Computed values

Q: What does DFT-LDA give for rock-salt SrS (space group Fm-3m) (+4.5% biaxial strain in the (111) plane, other dimensions held)?
A: The E_strained − E_unstrained is 39.84 meV/atom and the average of the two in-plane principal stresses (tension taken as positive) is 5.021 GPa.

Task: estimate the PET-OMat-S (machine-learned potential) result for hexagonal Li3P (+2% biaxial strain in (0001), no Poisson relaxation).
Answer: E_strained − E_unstrained 4.142 meV/atom and average of the two in-plane principal stresses (tension taken as positive) 2.164 GPa

Q: What does GGA-PBE give for rock-salt BaSe (space group Fm-3m) (+1% equibiaxial strain in (001))?
A: The E_strained − E_unstrained is 1.977 meV/atom and the average of the two in-plane principal stresses (tension taken as positive) is 0.815 GPa.

Task: estimate the PET-OMat-S (machine-learned potential) result for B19 WIr (+1.5% equibiaxial strain in (001)).
Answer: E_strained − E_unstrained 13.33 meV/atom and average of the two in-plane principal stresses (tension taken as positive) 9.242 GPa

Q: What does PET-OMat-S (machine-learned potential) give for wurtzite BN (-3.6% equibiaxial strain in (10-10))?
A: The E_strained − E_unstrained is 52.30 meV/atom and the average of the two in-plane principal stresses (tension taken as positive) is -41.85 GPa.

Q: What does MACE-MPA-0 (machine-learned potential) give for ScInN2 (space group P3m1) (+3.6% equibiaxial strain in (0001))?
A: The E_strained − E_unstrained is 21.83 meV/atom and the average of the two in-plane principal stresses (tension taken as positive) is -6.398 GPa.

Task: estimate the vdW-DF-cx result for Ge3Si (space group P-4m2) (+3% biaxial strain in (001), no Poisson relaxation).
Answer: E_strained − E_unstrained 19.55 meV/atom and average of the two in-plane principal stresses (tension taken as positive) 4.266 GPa

Task: estimate the MACE-MPA-0 (machine-learned potential) result for alpha-GeTe (space group R3m) (-1% equibiaxial strain in (0001)).
Answer: E_strained − E_unstrained 1.193 meV/atom and average of the two in-plane principal stresses (tension taken as positive) -0.662 GPa

Task: estimate the MACE-MPA-0 (machine-learned potential) result for NaIn (space group Fd-3m) (-1.2% equibiaxial strain in (001)).
Answer: E_strained − E_unstrained 0.405 meV/atom and average of the two in-plane principal stresses (tension taken as positive) -0.206 GPa

Q: What does PET-OMat-S+D3(BJ) (machine-learned potential) give for zinc-blende ZnSe (space group F-43m) (+2% biaxial strain in (111), no Poisson relaxation)?
A: The E_strained − E_unstrained is 8.239 meV/atom and the average of the two in-plane principal stresses (tension taken as positive) is 2.756 GPa.

Task: estimate the Stillinger-Weber (force field) result for zinc-blende ZnS (space group F-43m) (-0.75% uniaxial strain along [111]).
Answer: E_strained − E_unstrained 0.229 meV/atom and uniaxial stress (+ tensile, − compressive) -0.465 GPa

Q: What does r²SCAN give for rock-salt SrSe (-1.5% equibiaxial strain in (001))?
A: The E_strained − E_unstrained is 5.694 meV/atom and the average of the two in-plane principal stresses (tension taken as positive) is -1.912 GPa.

Task: estimate the r2SCAN+rVV10 result for Zn2SSe (space group P-4m2) (-1% equibiaxial strain in (001)).
Answer: E_strained − E_unstrained 1.450 meV/atom and average of the two in-plane principal stresses (tension taken as positive) -1.007 GPa

Q: What does GGA-PBEsol give for AlBN2 (space group P3m1) (+2.4% biaxial strain in (10-10), no Poisson relaxation)?
A: The E_strained − E_unstrained is 18.02 meV/atom and the average of the two in-plane principal stresses (tension taken as positive) is 14.02 GPa.

Q: What does LAK give for KTaO3 (space group Pm-3m) (+1% equibiaxial strain in (001))?
A: The E_strained − E_unstrained is 3.258 meV/atom and the average of the two in-plane principal stresses (tension taken as positive) is 4.731 GPa.

Q: What does PBEsol+D3 give for ZnGeN2 (space group R-3m) (-3.6% biaxial strain in (0001), no Poisson relaxation)?
A: The E_strained − E_unstrained is 52.19 meV/atom and the average of the two in-plane principal stresses (tension taken as positive) is -26.33 GPa.

Q: What does r²SCAN give for fcc Ag (+4.5% [110]/[001] shear strain) (remark: doubtful)?
A: The E_strained − E_unstrained is 2.323 meV/atom.

Task: estimate the SevenNet-l3i5 (machine-learned potential) result for CuAu-I GaAlAs2 (ε = -3.6% along [001], all other strain components zero).
Answer: E_strained − E_unstrained 8.483 meV/atom and uniaxial stress (+ tensile, − compressive) -3.176 GPa

Task: estimate the r²SCAN result for InTe (space group Fm-3m) (-2% biaxial strain in the (111) plane) (remark: doubtful).
Answer: E_strained − E_unstrained 5.102 meV/atom

Task: estimate the r²SCAN result for galena (PbS) (space group Fm-3m) (+3% equibiaxial strain in (001)).
Answer: E_strained − E_unstrained 19.86 meV/atom and average of the two in-plane principal stresses (tension taken as positive) 3.723 GPa

Task: estimate the MACE-MPA-0 (machine-learned potential) result for Pt2Si (space group I4/mmm) (+1% biaxial strain in the (001) plane) (remark: doubtful).
Answer: E_strained − E_unstrained 1.980 meV/atom and average of the two in-plane principal stresses (tension taken as positive) 2.065 GPa

Q: What does AM05 give for rutile SnO2 (+0.75% equibiaxial strain in (001))?
A: The E_strained − E_unstrained is 1.137 meV/atom and the average of the two in-plane principal stresses (tension taken as positive) is 1.880 GPa.

Q: What does PET-OMAD-S (machine-learned potential) give for AlBP2 (space group P-4m2) (+1% uniaxial strain along [100])?
A: The E_strained − E_unstrained is 0.735 meV/atom and the uniaxial stress (+ tensile, − compressive) is 1.575 GPa.

Task: estimate the GFN1-xTB (tight binding) result for α-Sn (space group Fd-3m) (+2.25% biaxial strain in (110), no Poisson relaxation).
Answer: E_strained − E_unstrained 14.22 meV/atom and average of the two in-plane principal stresses (tension taken as positive) 2.764 GPa